HSE run on L12 TaIr₃ (remark: not checked against measurements) finished: ballistic conductance per area (across the (001) plane) = 0.502 ×10¹⁵ S/m², ballistic conductance per area (across the (110) plane) = 0.482 ×10¹⁵ S/m², ballistic conductance per area (across the (111) plane) = 0.490 ×10¹⁵ S/m², ballistic conductance per area (mean over all planes) = 0.492 ×10¹⁵ S/m²
GGA-PBEsol run on PtHg2 (P4/mmm), r2SCAN structure (remark: the lattice has imaginary phonons at 295 K in one or more functionals) finished: ballistic conductance per area (across the (001) plane) = 0.525 ×10¹⁵ S/m², ballistic conductance per area (across the (100) plane) = 0.539 ×10¹⁵ S/m², ballistic conductance per area (across the (110) plane) = 0.663 ×10¹⁵ S/m², ballistic conductance per area (across the (101) plane) = 0.496 ×10¹⁵ S/m², ballistic conductance per area (across the (111) plane) = 0.487 ×10¹⁵ S/m²
HSE run on tetragonal Hf-Pd-In compound Hf₂Pd₂In (P4/mbm, #127) (remark: not checked against measurements; the lattice has imaginary phonons at 295 K in one or more functionals) finished: ballistic conductance per area (across the (001) plane) = 0.706 ×10¹⁵ S/m², ballistic conductance per area (across the (100) plane) = 0.276 ×10¹⁵ S/m², ballistic conductance per area (across the (110) plane) = 0.254 ×10¹⁵ S/m², ballistic conductance per area (across the (101) plane) = 0.655 ×10¹⁵ S/m², ballistic conductance per area (across the (111) plane) = 0.618 ×10¹⁵ S/m², ballistic conductance per area (mean over all planes) = 0.453 ×10¹⁵ S/m²
r²SCAN + spin-orbit coupling run on SrNiIn4 (Cmcm), r2SCAN structure, axes a < c < b finished: ballistic conductance per area (across the (111) plane) = 0.512 ×10¹⁵ S/m²
r²SCAN run on orthorhombic Ba-Bi compound Ba₂Bi₃ (Immm, #71), r²SCAN geometry, a < b < c setting (remark: without dispersion, so weakly bound layers or chains may lie too far apart) finished: ballistic conductance per area (across the (001) plane) = 0.0642 ×10¹⁵ S/m², ballistic conductance per area (across the (100) plane) = 0.213 ×10¹⁵ S/m², ballistic conductance per area (across the (010) plane) = 0.442 ×10¹⁵ S/m², ballistic conductance per area (across the (110) plane) = 0.307 ×10¹⁵ S/m², ballistic conductance per area (across the (101) plane) = 0.198 ×10¹⁵ S/m², ballistic conductance per area (across the (011) plane) = 0.356 ×10¹⁵ S/m²
r²SCAN + spin-orbit coupling run on CaAu (Cmcm), r2SCAN structure, axes a < c < b finished: ballistic conductance per area (across the (111) plane) = 0.552 ×10¹⁵ S/m²
LAK run on orthorhombic yttrium platinum germanide (YPtGe) (Pnma, #62), geometry optimized at the r²SCAN level, axis convention b < a < c finished: ballistic conductance per area (across the (001) plane) = 0.338 ×10¹⁵ S/m², ballistic conductance per area (across the (100) plane) = 0.386 ×10¹⁵ S/m², ballistic conductance per area (across the (010) plane) = 0.543 ×10¹⁵ S/m², ballistic conductance per area (across the (110) plane) = 0.500 ×10¹⁵ S/m², ballistic conductance per area (across the (101) plane) = 0.367 ×10¹⁵ S/m², ballistic conductance per area (across the (011) plane) = 0.506 ×10¹⁵ S/m²
HSE run on cubic Ca-In compound CaIn (Pm3̄m, #221), cell and coordinates from the r²SCAN meta-GGA (remark: the lattice has imaginary phonons at 295 K in one or more functionals) finished: ballistic conductance per area (across the (001) plane) = 0.504 ×10¹⁵ S/m², ballistic conductance per area (across the (110) plane) = 0.615 ×10¹⁵ S/m², ballistic conductance per area (across the (111) plane) = 0.676 ×10¹⁵ S/m²
HSE run on A15 Mo₃Al (remark: not checked against measurements) finished: ballistic conductance per area (across the (001) plane) = 0.574 ×10¹⁵ S/m², ballistic conductance per area (across the (110) plane) = 0.498 ×10¹⁵ S/m², ballistic conductance per area (across the (111) plane) = 0.513 ×10¹⁵ S/m², ballistic conductance per area (mean over all planes) = 0.528 ×10¹⁵ S/m²
LAK run on orthorhombic niobium iridium silicide (NbIrSi) (Pnma, #62), geometry optimized at the r²SCAN level, axis convention b < a < c finished: ballistic conductance per area (across the (111) plane) = 0.166 ×10¹⁵ S/m²
TASK run on B20 RhSi (P2₁3, #198) (remark: not checked against measurements) finished: ballistic conductance per area (across the (001) plane) = 0.0948 ×10¹⁵ S/m², ballistic conductance per area (across the (110) plane) = 0.0975 ×10¹⁵ S/m², ballistic conductance per area (across the (111) plane) = 0.0992 ×10¹⁵ S/m², ballistic conductance per area (mean over all planes) = 0.0975 ×10¹⁵ S/m²
GGA-PBEsol run on rhombohedral cadmium molybdenum selenide (CdMo₆Se₈) (R3̄, #148), cell and coordinates from the r²SCAN meta-GGA finished: ballistic conductance per area (across the (0001) plane) = 0.187 ×10¹⁵ S/m², ballistic conductance per area (across the (10-10) plane) = 0.178 ×10¹⁵ S/m², ballistic conductance per area (across the (11-20) plane) = 0.174 ×10¹⁵ S/m², ballistic conductance per area (across the (10-11) plane) = 0.179 ×10¹⁵ S/m²
r²SCAN + spin-orbit coupling run on tetragonal ZrCuSiAs (P4/nmm, #129), cell and coordinates from the r²SCAN meta-GGA finished: ballistic conductance per area (across the (001) plane) = 0.141 ×10¹⁵ S/m², ballistic conductance per area (across the (100) plane) = 0.288 ×10¹⁵ S/m², ballistic conductance per area (across the (110) plane) = 0.254 ×10¹⁵ S/m², ballistic conductance per area (across the (101) plane) = 0.276 ×10¹⁵ S/m², ballistic conductance per area (across the (111) plane) = 0.249 ×10¹⁵ S/m²
LAK run on orthorhombic Y-Rh-Ga compound YRhGa (Pnma, #62), geometry optimized at the r²SCAN level, axis convention b < a < c finished: ballistic conductance per area (across the (001) plane) = 0.228 ×10¹⁵ S/m², ballistic conductance per area (across the (100) plane) = 0.454 ×10¹⁵ S/m², ballistic conductance per area (across the (010) plane) = 0.621 ×10¹⁵ S/m², ballistic conductance per area (across the (110) plane) = 0.614 ×10¹⁵ S/m², ballistic conductance per area (across the (101) plane) = 0.376 ×10¹⁵ S/m², ballistic conductance per area (across the (011) plane) = 0.556 ×10¹⁵ S/m²
GGA-PBEsol run on Ca3Tl5 (Cmcm), r2SCAN structure, axes b < a < c finished: ballistic conductance per area (across the (001) plane) = 0.300 ×10¹⁵ S/m², ballistic conductance per area (across the (100) plane) = 0.299 ×10¹⁵ S/m², ballistic conductance per area (across the (010) plane) = 0.266 ×10¹⁵ S/m², ballistic conductance per area (across the (110) plane) = 0.296 ×10¹⁵ S/m², ballistic conductance per area (across the (101) plane) = 0.298 ×10¹⁵ S/m², ballistic conductance per area (across the (011) plane) = 0.290 ×10¹⁵ S/m²
r²SCAN run on tetragonal barium copper arsenide (BaCu₆As₂) (P4/mmm, #123), cell and coordinates from the r²SCAN meta-GGA finished: ballistic conductance per area (across the (001) plane) = 0.318 ×10¹⁵ S/m², ballistic conductance per area (across the (100) plane) = 0.434 ×10¹⁵ S/m², ballistic conductance per area (across the (110) plane) = 0.485 ×10¹⁵ S/m², ballistic conductance per area (across the (101) plane) = 0.445 ×10¹⁵ S/m², ballistic conductance per area (across the (111) plane) = 0.482 ×10¹⁵ S/m²
r²SCAN run on RhPb (P6/mmm) (remark: not checked against measurements; the lattice has imaginary phonons at 295 K in one or more functionals) finished: ballistic conductance per area (across the (0001) plane) = 0.837 ×10¹⁵ S/m², ballistic conductance per area (across the (10-10) plane) = 0.238 ×10¹⁵ S/m², ballistic conductance per area (across the (11-20) plane) = 0.243 ×10¹⁵ S/m², ballistic conductance per area (across the (10-11) plane) = 0.636 ×10¹⁵ S/m², ballistic conductance per area (mean over all planes) = 0.482 ×10¹⁵ S/m²
r²SCAN + spin-orbit coupling run on LiPtIn2 (Fm-3m), r2SCAN structure finished: ballistic conductance per area (across the (001) plane) = 0.589 ×10¹⁵ S/m², ballistic conductance per area (across the (110) plane) = 0.581 ×10¹⁵ S/m², ballistic conductance per area (across the (111) plane) = 0.613 ×10¹⁵ S/m²
r²SCAN run on orthorhombic tantalum cobalt silicide (TaCoSi) (Pnma, #62), geometry optimized at the r²SCAN level, axis convention b < a < c finished: ballistic conductance per area (across the (001) plane) = 0.130 ×10¹⁵ S/m², ballistic conductance per area (across the (100) plane) = 0.113 ×10¹⁵ S/m², ballistic conductance per area (across the (010) plane) = 0.165 ×10¹⁵ S/m², ballistic conductance per area (across the (110) plane) = 0.154 ×10¹⁵ S/m², ballistic conductance per area (across the (101) plane) = 0.122 ×10¹⁵ S/m², ballistic conductance per area (across the (011) plane) = 0.158 ×10¹⁵ S/m²
LAK run on tetragonal barium copper arsenide (BaCu₈As₄) (I4/m, #87), cell and coordinates from the r²SCAN meta-GGA finished: ballistic conductance per area (across the (001) plane) = 0.467 ×10¹⁵ S/m², ballistic conductance per area (across the (100) plane) = 0.234 ×10¹⁵ S/m², ballistic conductance per area (across the (110) plane) = 0.239 ×10¹⁵ S/m², ballistic conductance per area (across the (101) plane) = 0.453 ×10¹⁵ S/m², ballistic conductance per area (across the (111) plane) = 0.439 ×10¹⁵ S/m²
LAK run on orthorhombic yttrium ruthenium boride (YRuB₂) (Pnma, #62), geometry optimized at the r²SCAN level, axis convention b < a < c finished: ballistic conductance per area (across the (001) plane) = 0.317 ×10¹⁵ S/m², ballistic conductance per area (across the (100) plane) = 0.335 ×10¹⁵ S/m², ballistic conductance per area (across the (010) plane) = 0.377 ×10¹⁵ S/m², ballistic conductance per area (across the (110) plane) = 0.342 ×10¹⁵ S/m², ballistic conductance per area (across the (101) plane) = 0.334 ×10¹⁵ S/m², ballistic conductance per area (across the (011) plane) = 0.358 ×10¹⁵ S/m²
LAK run on Heusler Ni₂TaGa, cell and coordinates from the r²SCAN meta-GGA (remark: the lattice has imaginary phonons at 295 K in one or more functionals) finished: ballistic conductance per area (across the (001) plane) = 0.574 ×10¹⁵ S/m², ballistic conductance per area (across the (110) plane) = 0.597 ×10¹⁵ S/m², ballistic conductance per area (across the (111) plane) = 0.624 ×10¹⁵ S/m²
r²SCAN + spin-orbit coupling run on Lu2Au (Pnma), r2SCAN structure, axes b < a < c finished: ballistic conductance per area (across the (001) plane) = 0.166 ×10¹⁵ S/m², ballistic conductance per area (across the (100) plane) = 0.134 ×10¹⁵ S/m², ballistic conductance per area (across the (010) plane) = 0.212 ×10¹⁵ S/m², ballistic conductance per area (across the (110) plane) = 0.198 ×10¹⁵ S/m², ballistic conductance per area (across the (101) plane) = 0.153 ×10¹⁵ S/m², ballistic conductance per area (across the (011) plane) = 0.210 ×10¹⁵ S/m²
r²SCAN + spin-orbit coupling run on orthorhombic titanium nickel arsenide (TiNiAs) (Pnma, #62), geometry optimized at the r²SCAN level, axis convention b < a < c finished: ballistic conductance per area (across the (111) plane) = 0.330 ×10¹⁵ S/m²